DFT results

PBE predicts that half-Heusler LuAuSn has a lowest optical phonon at the zone centre (negative if imaginary) of 124.2 cm⁻¹.
PBE predicts that CuPt-ordered Ga2AsSb (R3m, no. 160) has a lowest optical phonon at the zone centre (negative if imaginary) of 49.40 cm⁻¹.
PBE predicts that rutile SnO2 (P42/mnm) (+1.5% uniaxial strain along [001]) has a lowest optical phonon at the zone centre (negative if imaginary) of 110.5 cm⁻¹.
PBEsol predicts that Cs4F2ICl (P4/mbm, no. 127) has a density of 4.283 g/cm³, a mean distance to the nearest neighbour of 3.044 Å, a lattice constant a of 8.369 Å and a lattice constant c of 8.104 Å.
PET-MAD-S 1.6 (machine-learned potential) predicts that chalcopyrite ZnGeAs2 (I-42d) (-0.5% biaxial strain in the (110) plane) has an energy relative to the unstrained cell of 0.482 meV/atom and a mean in-plane stress, positive in tension of -0.696 GPa.
PBE+D3 gives InBNP (P3m1) (at 8 GPa) a volume of 13.2 Å³/atom.
SCAN predicts that MgLaYO4 (I4mm, no. 107) has a volume of 12.7 Å³/atom.
GLLB-SC gives orthorhombic GeS (Pnma) a mean electron effective mass of 0.28 m_e.
PBE predicts that Cs2PdI2F4 (C2/m, no. 12) has a volume of 31.8 Å³/atom.
GLLB-SC predicts that a free-standing 2D crystal of Bi2Te3 has a mean electron effective mass of 0.11 m_e.
r2SCAN gives Cd4HgSe5 (Imm2) (on the lattice of Cd4HgS5) a calculated smallest direct gap of 0.884 eV.
r2SCAN predicts that Hf2Ag (I4/mmm, no. 139) (remark: without LO-TO splitting) has a highest zone-center phonon frequency of 160 cm-1.
rev-vdW-DF2 gives PbSnSe3 (R3m, no. 160) a density of 6.865 g/cm³, a mean distance to the nearest neighbour of 2.815 Å, a lattice constant a of 4.039 Å, a lattice constant c of 28.91 Å and a mean distance from the Sn site to its 6 nearest neighbours of 2.815 Å.
PBE+D3(BJ) gives InZnAs (F-43m) (remark: without LO-TO splitting) a highest zone-center phonon frequency of 136 cm-1.
PBEsol gives LiNb2AgO6 (R32, no. 155) a density of 5.820 g/cm³, a mean distance to the nearest neighbour of 2.022 Å, a lattice constant a of 5.333 Å, a lattice constant c of 13.78 Å and a mean distance from the Nb site to its 6 nearest neighbours of 1.987 Å.
PBE+D3(BJ) predicts that HfTiO4 (P-3m1, no. 164) has a calculated band gap of 2.32 eV. Experiment gives HfTiO4 (orthorhombic, Pbcn) an optical gap of 3.42 eV (nanostructure, nanocrystalline sputtered film, allowed indirect transition, optical transmission).